DFT results

a free-standing (100) film of 8 cation layers cut from tetragonal (P42/nmc) HfO2, indexed on a 3.6 × 3.6 × 5.2 Å cell, with 3 HF taken up on each face per 37 Å² cell
functional: r2SCAN on r2SCAN+rVV10 geometries
remark: not checked against measurements
parent bulk phase energy with the monoclinic (P21/c) bulk set to zero: 147.5 meV per cation

isolated slab with 8 metal-atom layers built from bulk P42/nmc ZrO2 in the (110) orientation, indices based on a 3.6 × 3.6 × 5.2 Å unit cell, bare surfaces
functional: r2SCAN on r2SCAN+rVV10 geometries
remark: not checked against measurements
parent bulk phase energy with the monoclinic (P21/c) bulk set to zero: 79.8 meV per cation

isolated slab with 6 metal-atom layers built from bulk P42/nmc Hf0.5Zr0.5O2 in the (001) orientation, cations ordered in alternating Hf and Zr planes, 1 HCl added to each face of the 26 Å² surface cell, Miller indices for a 3.6 × 3.6 × 5.2 Å cell
functional: HSE06 on r2SCAN+rVV10 geometries
remark: not checked against measurements
parent bulk phase energy with the monoclinic (P21/c) bulk set to zero: 124.3 meV per cation